{"formula": "FNa3Te", "sg": "Pm-3m, No. 221", "xc": "r²SCAN+rVV10 for the defects, against the other code's G0W0 band edges", "Fermi-level limit for hole doping measured upward from the one-shot GW valence band top [eV]": 0.65, "depth of the n-type pinning level below the G₀W₀ quasiparticle CBM [eV]": 0.43}